DFT results

hexagonal lanthanum(III) oxide, F_O–Va_O pair, charge -2, spin 3/2, on the O site with 6 La at a mean 2.73 Å and the O site with 4 La at a mean 2.39 Å, about Cs symmetry, nucleus: La with 6 O at 2.31 to 2.73 Å and 1 F at 2.96 Å, 3.83 Å from the atom with the most spin | r2SCAN on HSE06 geometries (remark: hardly checked against measurements for such a metal; the ground state is unsure; the orbital term is left out, and may be large; the isotropic part lacks core polarization) | isotropic part of the ¹³⁹La hyperfine tensor: 81.4 MHz | lanthanum-139 axial hyperfine parameter b (with A∥ = a + 2b): 8.07 MHz